Q: What does r2SCAN+U give for Fe₄NiAgF₁₅ (P2₁/m)?
A: The volume is 13.2 Å³/atom.

Q: What does r2SCAN meta-GGA give for Al2NbO5 (P63/mmc)?
A: The largest atomic magnetic moment is 0.28 μB, the μ_0M is 0.01 T, the absolute value of the spin polarization at E_F is 41 % and the energetic preference for ferromagnetism over the lowest-lying alternative ordering is -20 meV per magnetic atom.

Q: What does the learned potential PET-MAD, at its own relaxed structure and not DFT's give for ZnLu₂O₄ (Pmn2₁)?
A: The V_0 (MLIP-relaxed structure) is 12.66 Å³/atom, the ML-potential energy of formation for structures optimised with the same potential is -3.144 eV atom⁻¹ and the energy relative to competing phases from a machine-learning potential at its own optimized geometries is 92 meV atom⁻¹.

Task: estimate the r2SCAN+rVV10 result for La2CoTiS5 (Pnma).
Answer: volume 20.2 Å³/atom

Task: estimate the r2SCAN meta-GGA result for Ga₂SiO₅ (P321).
Answer: formation energy from the elements -2.41 eV atom⁻¹

Task: estimate the r2SCAN+rVV10 result for PtLaPO (C2/c).
Answer: formation energy from the elements -2.14 eV atom⁻¹

Task: estimate the r2SCAN meta-GGA result for Ni₃Fe₁₃ (Amm2).
Answer: formation energy from the elements -0.04 eV atom⁻¹

Task: estimate the r2SCAN+rVV10 result for MnHoPS (P2₁/m) (remark: 4f moments left out).
Answer: largest atomic magnetic moment 4.01 μB, μ_0M 0.00 T and energetic preference for ferromagnetism over the lowest-lying alternative ordering -236 meV per magnetic atom

Task: estimate the r2SCAN meta-GGA result for MgWAg2 (P2/m).
Answer: D_calc 10.29 g cm⁻³, energy relative to the most stable decomposition products 61 meV atom⁻¹, crystal binding energy relative to isolated atoms 3.91 eV atom⁻¹ and density of states at the Fermi energy 0.31 per eV per atom

Task: estimate the r2SCAN meta-GGA result for InCuCa₂ (Amm2).
Answer: volume 26.3 Å³/atom

Q: What does r2SCAN+rVV10 give for NiBaTe₃ (P2₁/m)?
A: The D_calc is 6.21 g cm⁻³, the energy relative to the most stable decomposition products is 86 meV atom⁻¹, the crystal binding energy relative to isolated atoms is 3.84 eV atom⁻¹ and the density of states at the Fermi energy is 0.36 per eV per atom.

Task: estimate the r2SCAN meta-GGA result for Li2VN2 (P42/nmc).
Answer: volume 9.6 Å³/atom

Q: What does r2SCAN meta-GGA give for Pd3InSi4 (Cm)?
A: The volume is 17.2 Å³/atom.

Q: What does r2SCAN meta-GGA give for Zn₅Ta₃Ba (P-3m1)?
A: The volume is 21.4 Å³/atom.

Task: estimate the r2SCAN meta-GGA result for In2RuO6 (I-42m).
Answer: largest atomic magnetic moment 0.73 μB, μ_0M 0.00 T, absolute value of the spin polarization at E_F 0.00 % and energetic preference for ferromagnetism over the lowest-lying alternative ordering -26 meV per magnetic atom

Task: estimate the r2SCAN meta-GGA result for the (121) face of AlFe₂B₂ (Pbam).
Answer: surface energy γ 2.63 J/m²